Calculated properties

Within r²SCAN+rVV10, monolayer MoS2 on a polar monolayer of α-In2Se3-type Ga2S3 (2×2 on √3×√3 cells, rotated by 30°, the polar layer strained to fit, the polar layer's dipole away from MoS2, which lies on its sixfold side) (remark: not checked against measurements) is found to have an interlayer binding energy of 15.32 meV/Å², an interlayer spacing between the facing atomic planes of 3.390 Å, an electrostatic potential step (vacuum above minus below) of -1.562 V and an electron transfer from the polar layer to MoS2 of 0.65 ×10¹² cm⁻². Within DFT-LDA, a 4-layer stack of BN in Ab Ca Ab Ba stacking (sites lettered from the bottom, anions in capitals) (remark: not checked against measurements; the LDA lacks long-range dispersion) is found to have an interlayer binding energy (per interface) of 10.20 meV/Å². Within r²SCAN+rVV10, a 5-layer stack of WS2 in AbA CaC BcB AbA BaB stacking (sites lettered from the bottom, anions in capitals) (remark: not checked against measurements) is found to have an interlayer binding energy (per interface) of 22.42 meV/Å², an electrostatic potential step (vacuum above minus below) of 164.9 mV and an out-of-plane 2D polarization (positive upward) of 1.460 pC/m. a 5-layer stack of WSe2 in AbA BcB CbC BaB AcA stacking (sites lettered from the bottom, anions in capitals) was studied in DFT-LDA (remark: not checked against measurements; the LDA lacks long-range dispersion), where its interlayer binding energy (per interface) equals 12.69 meV/Å². a bilayer of α-In2Se3-type Ga2Se3 (fourfold side down) sliding from AbBcA BaAcB to AbBcA CbBaC stacking (sites lettered from the bottom, anions in capitals) was studied in DFT-LDA (remark: not checked against measurements; rough, as the gap is nearly or fully closed; the LDA lacks long-range dispersion), where its interlayer binding energy (in AbBcA BaAcB stacking) equals 10.00 meV/Å². a sliding α-In2Se3 vdW bilayer (inner cation planes fourfold coordinated, initial stacking AcBbA BcCaB, final stacking AcBbA CaAbC) (at +4% biaxial strain, sites lettered from the bottom, anions in capitals) was studied in optB86b-vdW (remark: not checked against measurements; sensitive to the choice of valence shells), where its interlayer binding energy equals 18.94 meV/Å² and its peak interlayer shear stress equals 383 MPa. a parallel bilayer of H-MoTe2 sliding from AbA BcB to AbA CaC stacking (at -1% biaxial strain, sites lettered from the bottom, anions in capitals) was studied in rev-vdW-DF2 (remark: not checked against measurements; sensitive to the choice of valence shells), where its interlayer binding energy equals 22.71 meV/Å², its sliding barrier equals 21.26 meV per unit cell, its sliding barrier per area equals 2.018 meV/Å² and its peak interlayer shear stress equals 508 MPa. Within DFT-LDA, 3-layer MoS2 with AbA BaB AbA stacking (sites lettered from the bottom, anions in capitals) (remark: not checked against measurements; the LDA lacks long-range dispersion) is found to have an interlayer binding energy (per interface) of 12.97 meV/Å².